First-principles data

Within HSE, intermetallic Ba2Rh (Fm-3m, #225) (remark: without LO-TO splitting) is found to have a top optical phonon of 83 cm-1. Within GGA-PBEsol, ordered Ta0.25Nb0.75Mo (Pmmm, #47) (uniaxial strain ε = -0.8% along [010]) is found to have a lowest optical phonon at the zone centre (negative if imaginary) of 91.00 cm⁻¹. Within HSE, ordered Cd0.5Hg0.25Mg0.25S (Pmm2, #25) is found to have a computed band gap of 1.96 eV. Within r²SCAN, CaGaInS4 (P4/nbm) is found to have a computed band gap of 2.50 eV. Within r²SCAN, ZrWGe2Si2 (P4mm, #99) is found to have a density of states within about 0.2 eV of the Fermi level of 0.266 states/eV per atom, a Drude plasma energy (mean over directions) of 4.840 eV, a Drude plasma energy (in the basal plane) of 5.359 eV, a Drude plasma energy (along c) of 3.586 eV, a resistivity times mean free path, ρλ (mean over directions) of 16.06 10⁻¹⁶ Ω m² and a resistivity times mean free path, ρλ (in the basal plane) of 13.13 10⁻¹⁶ Ω m². barium magnesium silicide (BaMgSi) (Pnma, #62) was studied in r2SCANh, where its computed smallest direct gap equals 0.552 eV. Within r²SCAN, ordered LaZn0.5Cd0.5 (Pmm2, #25) is found to have a density of states within about 0.2 eV of the Fermi level of 1.001 states/eV per atom, a mean Fermi velocity of 2.919 10⁵ m/s, a Drude plasma energy (mean over directions) of 3.709 eV and a resistivity times mean free path, ρλ (mean over directions) of 15.28 10⁻¹⁶ Ω m². B4Sb3As (P-43m, #215) was studied in PET-MAD-S 1.6 (machine-learned potential), where its volume equals 16.9 Å³/atom. Within GGA-PBEsol, yttrium iridium cobalt oxide (YIrCoO6) (P312, #149) (remark: not the ground state) is found to have a density of states within about 0.2 eV of the Fermi level of 0.423 states/eV per atom, a spin polarisation near the Fermi level of -5.67 % and a largest spin moment on one atom of 0.772 μB. ordered In0.25Al0.75P0.5Sb0.5 (Cm, #8) (+2% equibiaxial strain in (001)) was studied in SevenNet-0 (machine-learned potential) (remark: without LO-TO splitting), where its top optical phonon equals 373 cm-1. Within MACE-MPA-0 (machine-learned potential), CuBO2 (I-42d, #122) is found to have a lowest optical phonon at the zone centre (negative if imaginary) of 57.60 cm⁻¹. Within r2SCAN+D4, ordered Na3InAs1.5P0.5 (Cm, #8) is found to have a volume of 25.1 Å³/atom. Within r²SCAN, InGa2PAs2 (P3m1) is found to have a computed band gap of 0.49 eV. Within GGA-PBEsol, tantalum oxide (Ta6O) (C2/m, #12) (under biaxial strain of +2.4% in the (001) plane, other dimensions fixed) is found to have a density of states within about 0.2 eV of the Fermi level of 0.529 states/eV per atom, an energy relative to the unstrained cell of 27.95 meV/atom and a mean in-plane stress, positive in tension of 11.06 GPa. intermetallic HfTa2 (P6/mmm, #191) was studied in GGA-PBEsol, where its volume equals 19.2 Å³/atom. GeSbF5 (C2/c, #15) was studied in GGA-PBEsol (remark: doubtful), where its hole mass (harmonic mean over directions) equals 0.630 m_e. Within HISS, calcium copper arsenide (CaCu4As2) (R-3m, #166) is found to have a computed band gap of 0.00 eV. Ga2AlBN4 (P-42m, #111) (+0.75% equibiaxial strain in (001)) was studied in r²SCAN, where its energy relative to the unstrained cell equals 1.161 meV/atom and its mean in-plane stress, positive in tension equals 2.764 GPa. Cs2MoOF5 (I4mm, #107) (-1.2% equibiaxial strain in (001)) was studied in HSE, where its strain normal to the (001) plane equals 1.270 %. Rb2CdF2Br2 (I4/mmm, #139) was studied in SevenNet-0 (machine-learned potential), where its volume equals 27.3 Å³/atom. zinc antimonide (ZnSb) (P-1, #2) was studied in DFT-LDA, where its density of states within about 0.2 eV of the Fermi level equals 0.111 states/eV per atom. Within HSE, intermetallic Mg2CdNi3Zn2 (Immm, #71) (in the Mg2CdPd3Zn2 lattice) is found to have a computed band gap of 0.00 eV. Within DFT-LDA, wurtzite BeS (P63mc, #186) (at 8 gigapascals) is found to have a computed band gap of 3.03 eV. When BeS (F-43m) at ambient pressure is measured, the band gap is 5.5 eV. Within HSE, barium calcium bismuth hydride (BaCaBiH) (P-6m2, #187) is found to have a density of 5.443 g/cm³, a mean distance to the nearest neighbour of 2.751 Å, a lattice constant a of 5.262 Å, a lattice constant c of 4.928 Å and a mean distance from the Ca site to its first shell of neighbours of 2.464 Å.